Crystal  Symmetry  Theory  N(E) within ~0.2 eV of E_F [states/eV per atom]
VNb₂Si₆  C222, #21  PBE  0.439